DFT results

Hf3GaC [Cmcm] | r²SCAN | near-Fermi-level density of states (DOS, window half-width ≈ 0.2 eV) 0.483 states/eV per atom